Simulation summary

Q: What does HSE06-D3(BJ)//r2SCAN+rVV10 give for the ligand transfer F* + Zn(C2H5)2 → C2H5* + ZnF(C2H5), which hands C2H5 to a top Al atom (originally bonded to 5 F) on alpha-AlF3 (01-12), 5-fold coordinated site (1.92 nm^2 surface supercell) (remark: not checked against measurements; the product has a lower form)?
A: The energy of the separated products relative to the separated reactants is 1.71 eV and the desorption energy of the gaseous reaction product is 2.31 eV.

Task: estimate the PBE0-D3(BJ) on r2SCAN+rVV10 geometries result for the reaction Sn-O + H2O → Sn-OH + H-O of one molecule with one Sn-O bond in amorphous phase of ZnSnO3 (mean value for 2 representative bonds) (remark: the same calculation in r2SCAN+rVV10 missed its lab check on reaction energies; a learned potential made the glass; the search is unsure in glasses with a metal; many such bonds gave no path; at some sites the attacked bond doesn't fully break).
Answer: energy of reaction from the separated gas molecule and glass, negative when energetically favored 1.09 eV

Q: What does r2SCAN+rVV10//rev-vdW-DF2 give for the reaction SiH4* → SiH3* + H* on Si-terminated tetragonal WSi2(112) precovered with 4.8 CH3 per nm² (1.24 nm² cell) (remark: not checked against measurements)?
A: The ΔE_r (each adsorbed species calculated separately) is -0.43 eV.

Q: What does optB88-vdW//rev-vdW-DF2 give for CH3C(CH3)OH* → CH3C(CH3)O* + H* on Pt(111) (remark: not checked against measurements)?
A: The ΔE_r (each adsorbed species calculated separately) is 0.19 eV.

Q: What does r2SCAN+rVV10//rev-vdW-DF2 give for the reaction Al(CH3)3Cl* → Al(CH3)3* + Cl* on Al/Cu-terminated η2-CuAl(001) (axes b < c < a) (remark: this method puts whole depositions too far uphill)?
A: The ΔE_r (each adsorbed species calculated separately) is -0.35 eV.

Task: estimate the optB88-vdW//rev-vdW-DF2 result for the reaction Al(N(CH3)2)(Cp)* → Al(Cp)* + N(CH3)2* on Al-terminated D023-ZrAl3(110) (remark: this method puts whole depositions too far uphill).
Answer: ΔE_r (each adsorbed species calculated separately) -0.07 eV

Task: estimate the RPBE//rev-vdW-DF2 result for the SiH2I2* → SiHI2* + H* step on Ni-terminated δ-Ni2Si(100), indexed with b < a < c, at an I precoverage of 5.7 nm⁻² (cell cross-section 1.05 nm^2) (remark: not checked against measurements; an adsorbed state may be short-lived).
Answer: ΔE_r (each adsorbed species calculated separately) -0.21 eV

Q: What does rev-vdW-DF2 give for PFO* → PF* + O* on Rh(100) (remark: not checked against measurements)?
A: The ΔE_r (each adsorbed species calculated separately) is -0.36 eV.

Q: What does r2SCAN+rVV10 give for the reaction Cl* + H* → HCl (ligand's removal by adsorbed hydrogen; following HCl → Cl* + H*) on bare Ta(110) (1.23 nm² cell) (remark: not checked against measurements)?
A: The reaction energy to the separated products is 3.97 eV.

Q: What does RPBE//rev-vdW-DF2 give for Mo(acac)2(ads) + O(ads) → Mo(acac)(ads) + CH3C(O)2CHC(CH3)O(ads) on Mo(111) (acac: acetylacetonate) (remark: this method puts whole depositions too far uphill)?
A: The ΔE_r (each adsorbed species calculated separately) is 0.42 eV.

Task: estimate the optB88-vdW//rev-vdW-DF2 result for dissociation of adsorbed CH2C(CH2)NH into CH2C(CH2)N* and H* on Al-terminated NiAl(100) (remark: not checked against measurements).
Answer: ΔE_r (each adsorbed species calculated separately) -0.79 eV

Task: estimate the optB88-vdW//rev-vdW-DF2 result for the reaction Co(CH2CHCH2)(CO)3* + O* → Co(CO)3* + CH2CHCH2O* on Co(0001) (remark: this method puts whole depositions too far uphill; a ligand is bound by another atom than usual).
Answer: ΔE_r (each adsorbed species calculated separately) 0.29 eV

Task: estimate the RPBE//rev-vdW-DF2 result for the reaction Zr(CH3O)(MeCp)2(CH3)* → Zr(CH3O)(MeCp)(CH3)* + (MeCp)* on Si-terminated ZrSi2(021) (axes c < a < b) (remark: this method puts whole depositions too far uphill).
Answer: ΔE_r (each adsorbed species calculated separately) 0.18 eV

Task: estimate the rev-vdW-DF2 on r2SCAN+rVV10 geometries result for the reaction Al-O + NH3 → Al-NH2 + H-O of one molecule with one Al-O bond in amorphous phase of Al2SiO5 (at one representative 1.8 Å Al–O bond, attacked Al coordinated by 4 O, leaving O by 1 Si and 2 Al at 92° and 138° to that bond) (remark: the same calculation in r2SCAN+rVV10 missed its lab check on reaction energies; a learned potential made the glass; other bonds change too; the search is unsure in glasses with a metal).
Answer: energy of reaction from the separated gas molecule and glass, negative when energetically favored 1.52 eV

Q: What does r2SCAN on r2SCAN+rVV10 geometries give for the reaction In-O + CH3OH → In-OCH3 + H-O of one molecule with one In-O bond in amorphous phase of In2O3 (at one representative 2.19 Å In–O bond, attacked In coordinated by 6 O, leaving O by 4 In at 97°, 98° and 99° to that bond) (remark: the same calculation in r2SCAN+rVV10 missed its lab check on reaction energies; a learned potential made the glass; other bonds change too; the search is unsure in glasses with a metal; the molecule splits at another bond first; the attacked bond doesn't fully break)?
A: The energy of reaction from the separated gas molecule and glass, negative when energetically favored is 3.58 eV.

Task: estimate the rev-vdW-DF2 on r2SCAN+rVV10 geometries result for the reaction Te-O + HF → Te-F + H-O of one molecule with one Te-O bond in amorphous phase of TeO2 (minimum from a search over such bonds) (remark: the same calculation in r2SCAN+rVV10 missed its lab check on reaction energies; a learned potential made the glass; the attacked bond doesn't fully break).
Answer: energy of reaction from the separated gas molecule and glass, negative when energetically favored -0.95 eV

Q: What does r2SCAN+rVV10 give for the reaction Si-O + HCl → Si-Cl + H-O of one molecule with one Si-O bond in densified a-SiO2 (site selected as typical, Si–O distance 1.62 Å, first shell of 4 O for the attacked Si and 2 Si for the leaving O, Si–O–Si = 139°) (remark: this method missed its lab check on reaction energies; the glass is a bond-switching model; the attacked bond doesn't fully break)?
A: The energy of reaction from the separated gas molecule and glass, negative when energetically favored is 1.86 eV.

Q: What does rev-vdW-DF2 give for dissociation of adsorbed SiH2Br into SiHBr* and H* on Si-terminated Mo5Si3(110) (remark: not checked against measurements)?
A: The ΔE_r (each adsorbed species calculated separately) is -0.08 eV.

Q: What does rev-vdW-DF2//r2SCAN+rVV10 give for the etch step *Al + *NH2 + HBr(g) → *Al-Br + NH3(g) (HBr turning NH2 into NH3; once the site has reacted with 1 HBr) on AlN(10-10) surface passivated with one fluorine atom on every top-layer aluminum and one hydrogen atom on every top-layer nitrogen (supercell cross-section 0.93 nm²) (remark: not checked against measurements; other bonds change too; the reference surface relaxed to a lower form)?
A: The reaction energy ΔE at the most favourable site found (isolated reactants to isolated products) is 0.41 eV.

Task: estimate the r2SCAN+rVV10 result for the etch step *Ti + *NH2 + HBr(g) → *Ti-Br + NH3(g) (HBr turning NH2 into NH3; once the site has reacted with 2 HBr) on clean TiN(100) (1.16 nm^2 surface supercell) (remark: not checked against measurements; other bonds change too).
Answer: ΔE_rxn (separated reactants → separated products, most favourable site found) -1.39 eV

Task: estimate the RPBE//r2SCAN+rVV10 result for the etch step (*N)3SiF + HF(g) → (*N)2SiF2 + *NH (HF breaking the Si-N back bond, with a neighbouring group of the surface as the proton's relay) on a-Si3N4 with 4.3 NH2/nm² and 4.3 NH/nm² (cleavage of the 1.78 Å bond of the Si initially coordinated by F at 1.60 Å and N at 1.73, 1.76 and 1.78 Å, cell area 1.16 nm²) (remark: not checked against measurements; its edge-sharing tetrahedra may be unusually reactive; one patch of a glass that a learned potential made; one site of one small amorphous model; the surface is metastable, as it has a lower form).
Answer: energy of reaction (infinitely separated reactants to product) -1.58 eV

Q: What does RPBE//rev-vdW-DF2 give for the reaction CH3C(CH2)N* → CH2C(CH2)N* + H* on Ni/Si-terminated NiSi(010) (axes b < a < c) (remark: not checked against measurements)?
A: The ΔE_r (each adsorbed species calculated separately) is 0.02 eV.

Q: What does r2SCAN+rVV10 give for the etch step (*P)2(*PBr)GaBr → the surface without it + GaBr(g) (GaBr leaving; once the site has reacted with 1 Br2) on clean GaP(110) (1.25 nm^2 surface supercell) (remark: not checked against measurements; it's only for a move to another site)?
A: The ΔE_r for forming the adsorbed products, before they desorb is 1.83 eV.

Q: What does r2SCAN+rVV10 give for the reaction Si2Cl6 → SiCl3* + SiCl3* (dissociative adsorption; SiCl3 = trichlorosilyl) on uncovered rutile TiO2(110) (periodic surface cell, 1.15 nm²) (remark: not checked against measurements; sensitive to the slab's thickness)?
A: The E_rxn (product vs. separated reactants) is -1.74 eV.